Simulation summary

With LAK with a full core hole on r²SCAN geometries, we obtain for an O atom (neighbours Ga at 1.89 Å (which has 4 O), Zn at 1.91 Å (4 O), In at 2.13 Å (5 O); 2.3 Å from the defect) at an O vacancy (charge +2; the missing O was bonded to 1 In, 1 Ga and 1 Zn; nearest metals In at 2.3 Å, Zn at 2.5 Å, Ga at 2.7 Å, In at 3.4 Å and In at 3.5 Å) in amorphous In-Ga-Zn oxide (In:Ga:Zn = 1:1:4) (remark: such values missed their lab check; a learned potential made the glass) an O K-edge absorption onset shift relative to the same atom without the defect of -0.19 eV and an O K-edge absorption centroid shift relative to the same atom without the defect of 0.04 eV.
With LAK with a full core hole on r²SCAN geometries, we obtain for an O atom (neighbours Ga at 1.85 Å (which has 5 O), Zn at 1.97 Å (4 O), Zn at 2.02 Å (4 O), In at 2.25 Å (4 O); 2.87 Å from the defect) at an O vacancy (charge 0; the missing O was bonded to 2 In and 1 Ga; nearest metals In at 1.5 Å, In at 1.6 Å, Ga at 2.9 Å, Ga at 3.1 Å and In at 3.4 Å) in a-In–Ga–Zn–O with cation ratio In:Ga:Zn = 3:1:2 (remark: such values missed their lab check; a learned potential made the glass; it may ionize in a larger cell; includes a lasting rearrangement of the glass) an O K-edge absorption onset shift relative to the same atom without the defect of -0.73 eV and an O K-edge absorption centroid shift relative to the same atom without the defect of -0.03 eV.
Calculations on an O atom (neighbours Zn at 1.94 Å (which has 4 O), Zn at 1.97 Å (4 O), In at 2.13 Å (6 O); 2.43 Å from the defect) at an O vacancy (charge +2; the missing O was bonded to 4 In; nearest metals In at 2.1 Å, In at 2.3 Å, In at 2.3 Å, In at 2.6 Å and Zn at 3.0 Å) in amorphous In-Zn oxide (In:Zn = 1:1) with r²SCAN with a full core hole (remark: such values missed their lab check; a learned potential made the glass) yield an O K-edge absorption onset shift relative to the same atom without the defect of -0.62 eV and an O K-edge absorption centroid shift relative to the same atom without the defect of -0.18 eV.
Calculations on an O atom (of a hydroxyl; neighbours Ga at 2.04 Å (which has 5 O), Ga at 2.07 Å (5 O), Zn at 2.13 Å (5 O); H at 0.974 Å; 0.97 Å from the defect) at interstitial H (charge +1; as a hydroxyl; nearest metals Ga at 2.3 Å, Zn at 2.4 Å, Ga at 2.5 Å, Ga at 2.9 Å and In at 3.3 Å) in a-In–Ga–Zn–O with cation ratio In:Ga:Zn = 2:1:2 with r²SCAN with half a core hole (remark: such values missed their lab check; a learned potential made the glass; includes a lasting rearrangement of the glass) yield an O K-edge absorption onset shift relative to the same atom without the defect of 2.30 eV and an O K-edge absorption centroid shift relative to the same atom without the defect of 1.57 eV.